Computed values

Compound	Symmetry	System	Functional	Defect formation energy (no ionic relaxation) [eV]	Variation of the total magnetic moment [Bohr magnetons]
RhPO4	Imma	neutral P vacancy, site 8g at 0.25 0.58 0.25, P-rich	DFT (r2SCAN)	12.06	3